At the r²SCAN level, TbTiVN4 (Pnma) shows a heat of formation of -1.43 eV per atom.

According to r²SCAN, Ca3TiOS4 (P-1) has a heat of formation of -2.38 eV per atom.

At the r²SCAN level, SrMg3In (R3m) shows a heat of formation of -0.18 eV per atom.

According to HSE06, Li15Mn4O(PO4)3P4 (P-42m) has a heat of formation of -1.88 eV per atom.

At the r2SCAN+U+rVV10 level, Cu9Si12CO32F6 (P-1) shows a heat of formation of -2.36 eV per atom.

At the r²SCAN level, rhenium mononitride (P6_3/mmc) shows a heat of formation of -0.01 eV per atom.

According to r²SCAN, MoMnC (P4/mmm) has a heat of formation of 0.02 eV per atom.

According to r²SCAN, Mo9Ge (P4/n) has a heat of formation of 0.00 eV per atom.